First-principles data

We ran r2SCAN+U shifted to the HSE06 gap on Ti5TaO12 [C2/m] and found that its refractive index n (λ → ∞) is 2.61, its ε_∞ is 6.81, its optical anisotropy Δn in the long-wavelength limit is 0.619, its 589 nm birefringence is 1.079, its photon energy hν at the 1 per micron onset of direct absorption is 1.01 eV and its calculated excess of the optical onset over the energy gap is 0.31 eV.

We ran r2SCAN shifted to the HSE06 gap on Ba2ZrO4 [Pbam] and found that its refractive index n_a at 589 nm is 2.01, its n_b(589 nm) is 2.01 and its refractive index n_c at 589 nm is 2.06.

When HfPd2Zn3 [P6/mmm] is calculated with DFT-r2SCAN, the magnitude of e²qQ/h at the Pd site is 16.9 MHz, the highest Pd NQR frequency is 5.08 MHz, the main component V_zz of the EFG tensor at Zn is 5.69 ×10²¹ V/m², the η_Q(Zn) is 0.80, the magnitude of e²qQ/h at the Zn site is 16.8 MHz and the highest Zn NQR frequency is 4.58 MHz.

We ran r2SCAN+rVV10 on La2In5Bi5 [C2/m] and found that its In–In nearest-neighbor distance is 2.93 Å, its shortest In–Bi distance is 3.07 Å, its shortest La–In distance is 3.33 Å and its shortest La–Bi distance is 3.38 Å.

When C16H12NiO12 [P-1] is calculated with r2SCAN+rVV10, the electron occupation of the 3d subshell per nickel atom is 8.2, the occupied Ni 3d band center relative to the valence band maximum is -0.98 eV, the electron occupation of the 1s subshell per hydrogen atom is 0.5, the occupied H 1s band center relative to the valence band maximum is -7.07 eV, the electron occupation of the 2p subshell per carbon atom is 2.3 and the occupied C 2p band center relative to the valence band maximum is -5.71 eV.

When FeAl2O4 [Imma] is calculated with r2SCAN+U, the conduction-band density-of-states effective mass is 0.40 m_0, the N_c at 300 K is 6.3e+18 per cm³, the energy offset of the next same-spin conduction band is 0.64 eV, the valence-band hole effective mass is 16 m_0, the m*_DOS,h is 15 m_0 and the N_V (300 K) is 1.5e+21 per cm³.

We ran r2SCAN+rVV10 on Ag2MnSbSe4 [Pmn21] and found that its normalized volume derivative of the magnetic moment, (V/M)(dM/dV) is 0.61 and its bulk modulus B is 44.0 GPa.

When PbRuTeO6 [P312] is calculated with r2SCAN shifted to the HSE06 gap, the refractive index n (λ → ∞) is 2.34, the ε_∞ is 5.49, the refractive index n (λ = 589 nm) is 2.68, the optical anisotropy Δn in the long-wavelength limit is 0.222, the 589 nm birefringence is 0.561 and the photon energy hν at the 1 per micron onset of direct absorption is 2.00 eV.

We ran DFT-r2SCAN on RhGeTe [Pbca] and found that its G-modulus is 77.7 GPa, its Young's modulus E is 191 GPa, its Poisson's ratio σ is 0.23, its mass per unit volume is 8.45 g/cc, its bulk modulus B is 118 GPa and its universal anisotropy is 0.12.

When LaRhAuGe2 [P4/nmm] is calculated with DFT-r2SCAN, the reflectance at 450 nm is 43 %, the reflectance at 550 nm is 45 %, the reflectance at 633 nm is 50 % and the reflectance at 650 nm is 52 %.

We ran r2SCAN+U+rVV10 on TlGe2VBr8 [P-3] and found that its conduction-band density-of-states effective mass is 15 m_0, its N_c at 300 K is 1.5e+21 per cm³, its energy offset of the next same-spin conduction band is 1.26 eV, its valence-band hole effective mass is 4.1 m_0, its m*_DOS,h is 10 m_0 and its N_V (300 K) is 8e+20 per cm³.

We ran DFT-r2SCAN on Co4Ni2Ir3 [C2/m] and found that its electron occupation of the 3d subshell per cobalt atom is 7.7, its cobalt 3d band centre (filled states only, Fermi level at zero) is -2.83 eV, its electron occupation of the 3d subshell per nickel atom is 8.8, its nickel 3d band centre (filled states only, Fermi level at zero) is -2.27 eV, its electron occupation of the 5d subshell per iridium atom is 8.0 and its iridium 5d band centre (filled states only, Fermi level at zero) is -3.67 eV.

We ran DFT-r2SCAN on Ag2ZnAlS4 [I-4] and found that its sulfur 3p band centre (filled states only, Fermi level at zero) is -2.77 eV.

When Sr2InTaO6 [Fm-3m] is calculated with DFT-r2SCAN, the main component V_zz of the EFG tensor at Sr is 0.00 ×10²¹ V/m², the main component V_zz of the EFG tensor at In is 0.00 ×10²¹ V/m², the main component V_zz of the EFG tensor at Ta is 0.00 ×10²¹ V/m², the main component V_zz of the EFG tensor at O is 2.36 ×10²¹ V/m², the η_Q(O) is 0.00 and the magnitude of e²qQ/h at the O site is 1.46 MHz.

We ran DFT-r2SCAN on Yb4OCl6 [P6_3mc] and found that its first-order pressure coefficient of the electronic gap is 91.3 meV/GPa, its calculated change in band gap per unit volumetric strain is -4.27 eV, its calculated derivative of the smallest direct gap with respect to ln V is -4.34 eV and its bulk modulus B is 46.8 GPa.

When CsHgNpS3 [Cmcm] is calculated with r2SCAN+rVV10, the N_V (300 K) is 1.1e+20 per cm³, the ΔE to next VB (same spin) is 0.00 eV and the magnitude of the VBM offset between spin channels is 2.07 eV.